formula, system, theory, remark, "log₁₀ k at 100 °C (barrier crossing, k in s⁻¹)", "log₁₀ k at 200 °C (barrier crossing, k in s⁻¹)", "log₁₀ k at 300 °C (barrier crossing, k in s⁻¹)", "log₁₀ k at 400 °C (barrier crossing, k in s⁻¹)"
OH-covered a-SiO2 with 4.1 OH sites per nm², "reaction O-H* + O-Ta(OEt)4* → (O)2Ta(OEt)3* + EtOH (later ligand exchange; following O-H* + Ta(OEt)5 → O-Ta(OEt)4* + EtOH; the grafted Ta is bonded to one O and one OH of the surface), calculated in a cell of 1.45 square nanometers", transition-state theory on HSE06-D3(BJ)//r²SCAN+rVV10, r2SCAN+rVV10 missed its lab check on barriers; one patch of a glass that a learned potential made; the products lie above the transition state, 9.5, 10.3, 10.8, 11.2